Computed values

## bare RuAl(110), ordered monolayer of the carboxylic acid C13H26O2 (R-COOH → RCOO* + ½ H2, R = dodecyl), 3.99 molecules per nm², 1 per cell
rev-vdW-DF2 results
remark: this kind of calculation missed its lab check; r2SCAN+rVV10's magnetism here may be an artefact; such tilts were far too large
chain tilt angle from the surface normal: 44 deg

## pristine Rh(111), ordered monolayer of the phosphonic acid C12H11O3P (R-PO(OH)2 → RPO3H* + ½ H2, R = biphenyl-4-yl), 3.22 molecules per nm², 1 per cell
rev-vdW-DF2 results
remark: this kind of calculation missed its lab check; such tilts were far too large
chain tilt angle from the surface normal: 40 deg

## unmodified GaN (10-10) surface, ordered monolayer of the carboxylic acid C7H5F9O2 (R-COOH → RCOO* + H*, R = 1H,1H,2H,2H-perfluorohexyl, H* on a surface anion), 3.04 molecules per nm², 1 per cell
rev-vdW-DF2 results
remark: this kind of calculation missed its lab check; such tilts were far too large
chain tilt angle from the surface normal: 49 deg

## bare monoclinic ZrO2(001), ordered monolayer of the thiol C6H6S (R-SH → RS* + H*, R = phenyl, H* on a surface anion), 3.73 molecules per nm², 1 per cell
rev-vdW-DF2 results
remark: this kind of calculation missed its lab check; such tilts were far too large
chain tilt angle from the surface normal: 50 deg